Simulation summary

## amorphous In-Ga-Zn oxide (In:Ga:Zn = 2:2:1), O atom (bonded to 3 Ga at 1.88 to 1.95 Å), defect-free, quenched sample 7
LAK on r2SCAN geometries results
remark: such values missed their lab check; a learned potential made the glass
¹⁷O QCC (C_Q): 5.98 MHz

## the gas-phase dissociative electron attachment e⁻ + HO2 → OH⁻ + O, parent molecule: hydroperoxyl radical
PBE0-D3(BJ)//ωB97X-D3(BJ) results
remark: not checked against measurements
thermochemical threshold at 0 K: 1.31 eV

## TiSi2 [P6222], slip by [0001] on (01-10), between atomic planes 0.66 Å apart
RPBE on r2SCAN geometries results
remark: not checked against measurements
unstable stacking-fault energy, relaxed only along the normal: 2385 mJ/m²

## O vacancy with added H near the amorphous HfO₂/amorphous InGaZnO₄ interface, depth in a-InGaZnO₄ = 1.0 Å, relative to interface 1
HSE06 results
remark: one site in one model; a metastable level; the glass itself may hold the carrier; the passivant doesn't stay bonded at the defect; includes a wider rearrangement of the stack; its depth differs with its charge; this method missed its lab check
(+2/+1) charge transition level above the VBM of amorphous InGaZnO₄: 2.12 eV

## regular Si-O bond near the a-SiO₂/a-InGaZnO₄ interface, 0.1 Å into the amorphous InGaZnO4 from interface 2, total charge 0, reaction: Si-O + H2 → Si-H + H-O
r2SCAN+rVV10 results
remark: one path at one site in one model; an end point may not be fully relaxed; more than one step, with one saddle converged; not checked against measurements
energy of the transition state with respect to the neutral site plus free H₂: 1.95 eV

## gas-phase dissociative ionization e⁻ + CpH → Cp⁺ + H + 2 e⁻, parent molecule: cyclopentadiene
ωB97M-V//ωB97X-D3(BJ) results
thermochemical threshold at 0 K: 11.75 eV

## Si(110) with a single hydrogen atom chemisorbed on each first-layer silicon atom, etch step H2O2(g) → H2O (near the surface, with no covalent bond to it) + O (on the site's own Si and its neighbour Si), with the surface's Si-Si parted (the first reaction of H2O2 near the Si-Si back bond of (*Si)(*SiH)2Si(OH)), in-plane cell area of 1.25 nm²
r2SCAN+rVV10 results
change in the slab's outward dipole per simulation cell on going from the unreacted surface to the saddle point: 0.00 e Å
Hirshfeld charge on the reacting Si atom at the transition state: 0.18 e
change in outward dipole moment per cell from the initial surface to the adsorbed products: 0.12 e Å

## an isolated pair of neutral As and Cs atoms, lowest electronic state found, positive if the Cs end is positive
scalar-relativistic r2SCAN results
dipole moment at a separation of 0.7 Å: 0.43 D
dipole moment at a separation of 0.8 Å: 0.71 D
dipole moment at a separation of 0.9 Å: 1.57 D
dipole moment at a separation of 1 Å: 2.30 D
dipole moment at a separation of 1.1 Å: 2.73 D
dipole moment at a separation of 1.2 Å: 3.01 D

## hexagonal gallium(III) nitride, Co-on-Ga substitution (CoGa), charge 0, spin 2, about Cs symmetry, nucleus: Ga with 4 N at 1.94 to 1.95 Å, 3.18 Å from the atom with the most spin, mean of 2 alike, the lower in isotropic coupling's size of 2 such
HSE06 results
remark: the isotropic part lacks core polarization
smallest-magnitude principal value of the ⁶⁹Ga hyperfine tensor: -0.30 MHz
gallium-69 hyperfine parameter along the principal axis of second-strongest coupling: 0.62 MHz
largest-magnitude principal value of the ⁶⁹Ga hyperfine tensor: 2.52 MHz

## bare hexagonal La2O3(0001), C atom (in C6H18HfN3; bonded to 3 H and N; one of 6 alike) of the adsorbed product of the step Hf(NMe2)4 → Hf(NMe2)3* + NMe2*, coverage 0.83 per nm²
r2SCAN ΔSCF on r2SCAN+rVV10 geometries results
remark: not checked against measurements; the product may have lower forms; a little less sure, as it converged slowly
C 1s ΔBE (ref.: C bound to 3 H and 1 N in gaseous Hf[N(CH3)2]4): -1.36 eV
screening component of ΔEB(C 1s) vs. C bound to 3 H and N in TDMAH vapor: -0.86 eV

## regular Si-N bond near the interface of Si3N4 on Si(001), 0.5 Å into the Si from interface 1, total charge 0, reaction: Si-N + H2 → Si-H + H-N
HISS results
remark: one path at one site in one model; not checked against measurements
energy barrier from the initial state to the transition state: 1.59 eV
barrier height for the reverse reaction: 1.86 eV
reaction energy: -0.27 eV

## amorphous WO3 with 4.1 OH per nm² (a model of tungsten's native oxide), pyridine adsorbed, 1.46 nm² cell
optB88-vdW//r2SCAN+rVV10 results
remark: not checked against measurements; one patch of a glass that a learned potential made
ΔE_ads for the molecularly adsorbed state (negative = stable): -1.28 eV

## hydroxylated monoclinic HfO₂(1̄11) surface with terminal and bridging OH densities of 2.3 and 2.3 nm⁻², respectively, reaction O-H* + Ta(NtBu)(NEt2)3 → O-Ta(NtBu)(NEt2)2* + HNEt2 (first ligand exchange), surface supercell of 1.31 nm²
RPBE//r2SCAN+rVV10 results
remark: not checked against measurements
adsorption energy before reaction (negative if bound): 1.64 eV
energy of reaction between isolated reactants and isolated products: 0.56 eV
overall reaction energy at the best site found, separated reactants to separated products: 0.32 eV
ΔE_rxn from the separated reactants to the adsorbed products, prior to desorption: 1.13 eV
desorption energy of the gas-phase product: -0.57 eV

## cubic aluminum arsenide, Fe-on-Al substitution (FeAl), q = -1, spin state 2S = 4
r2SCAN results
minimum principal value of the onsite force-constant tensor Φii of the iron atom: 8.0 eV/Å²
on-site IFC of Fe (intermediate axis): 8.0 eV/Å²
on-site force constant of Fe along the stiffest direction: 8.2 eV/Å²

## zinc-blende GaP [F-43m], S on P's site, charge +1, no free-carrier scattering, 1e20 defects/cm³
r2SCAN + T-matrix and Boltzmann transport results
remark: this method missed its lab check on dopants that give free carriers; the defect's scattering is probably a little low
loss of lattice thermal conductivity (LTC) at 300 K: 22 %
thermal resistivity increment ΔW (300 K): 2.7 m K/kW

## gaseous SiCpCl2, name: dichloro(cyclopentadienyl)silicon
ωB97M-V//ωB97X-D3(BJ) results
remark: not checked against measurements
first vertical ionization energy: 8.28 eV
ionization energy (adiabatic): 6.36 eV
vertical EA: 1.64 eV
EA (adiabatic): 2.75 eV
VDE of the anion: 3.49 eV

## amorphous SiO₂ with 4.1×10¹⁴ OH/cm², reaction O-H* + MoO2Cl2 → O-MoO2Cl* + HCl at a full inhibitor layer of 1,2,4-triazole (bound by triazole + OH* → C2H2N3* + H2O; 3.4 per nm²), 1.45 nm² surface unit cell, gas-phase pressure of 10 Pa
transition-state theory on ωB97M-V//r2SCAN+rVV10 results
remark: not checked against measurements; one patch of a glass that a learned potential made; the slab has a lower form; with estimated vibrations
log10[k(400 °C)/s⁻¹] for the adsorbed precursor state reacting: -5.3

## amorphous In-Ga-Zn oxide (In:Ga:Zn = 1:1:2), Ga atom (bonded to 4 O; 3.45 Å from the defect) at an O vacancy holding two H (charge +2; as one H on metal and a hydroxyl; the missing O was bonded to 2 In and 2 Zn; nearest metals Zn at 1.8 Å, In at 2.1 Å, In at 2.4 Å, Zn at 3.0 Å and Ga at 3.4 Å)
HSE06 on r2SCAN geometries results
remark: such values missed their lab check; a learned potential made the glass
quadrupole interaction constant C_Q of the ⁷¹Ga nucleus: 16.3 MHz

## step Co(CH₂CHCH₂)(CO)₃* + H* → Co(CO)₃* + CH₃CHCH₂* on CoSi₂(111) with Si termination
harmonic transition-state theory on RPBE//rev-vdW-DF2 results
remark: an adsorbed state has a lower form, perhaps behind a barrier; the path may rise further; a lower path, on which other bonds change too, may exist; only an estimate, as no saddle converged
200 °C forward rate constant per site at unit coverages, log10(k/s⁻¹): 0.1
300 °C forward rate constant per site at unit coverages, log10(k/s⁻¹): 2.3
400 °C forward rate constant per site at unit coverages, log10(k/s⁻¹): 3.8

## clean TiN (100) facet, (2,4-dimethylpentadienyl)(ethylcyclopentadienyl)ruthenium adsorbed on a full inhibitor layer of acetylacetone (enol) (bound by Hacac → C5H7O2* + ½ H2; 3.4 per nm²), supercell area of 1.78 nm²
r2SCAN+rVV10 results
remark: not checked against measurements; its electronic state is in doubt
ΔE_ads for the molecularly adsorbed state (negative = stable): -0.61 eV

## hydroxylated wurtzite ZnO(0001) with 5.6 bridging OH per nm², after replacing 3.7 OH per nm² by Cl, cell area 1.08 nm²
RPBE//r2SCAN+rVV10 results
remark: the polar slab has an unscreened field
vacuum level offset between the modified and unmodified surfaces (modified minus unmodified), referenced to the bulk-like region of the slab: 2.25 eV

## dissociation of rearranged CHBrI₂⁺ into CBrI₂⁺ and H in the gas phase
ωB97M-V//ωB97X-D3(BJ) results
remark: not checked against measurements
dissociation energy (T = 0 K): 2.37 eV

## asymmetric 53° grain boundary (12 -10 -2 3)/(-4 -6 10 13) in hcp Ru with interstitial O, site no. 30 of 161 in order of increasing energy from a machine-learning potential, 0.77 solutes per nm²
r2SCAN results
nearest-neighbour O–Ru spacing (minimum): 1.98 angstrom
q_Bader(O solute): -0.98 e
Voronoi atomic volume at the oxygen solute: 11.2 Å^3

## reaction MoOF4(g) + 1/2 (CH3)2NNH2(g) → Mo(s) + CO(g) + 1/2 N2(g) + 4 HF(g)
RPBE//rev-vdW-DF2 results
remark: this method missed its lab check, putting depositions too far uphill
ΔE_rxn (electronic): 2.83 eV
thermodynamic driving force as ΔG of reaction at 200 °C, each gas at 1 bar: -0.09 eV
thermodynamic driving force as ΔG of reaction at 300 °C, each gas at 1 bar: -0.65 eV
thermodynamic driving force as ΔG of reaction at 400 °C, each gas at 1 bar: -1.21 eV